Calculated properties

formula  space group  functional  result
Ag₂P₂O₇  C2/m  MACE-MPA-0 (machine-learned potential)  lowest ω_opt(Γ) (< 0 if imaginary) 19.03 cm-1
Pb2MgSnSe4  P2/m  MACE-MPA-0 (machine-learned potential)  Hill shear modulus 20.35 GPa; modulus of elasticity (Hill average) 53.58 GPa; Hill-averaged Poisson ratio 0.316; polycrystalline longitudinal sound velocity 3.381 km/s; polycrystalline transverse sound velocity 1.752 km/s; Debye temperature derived from elastic moduli 193.8 K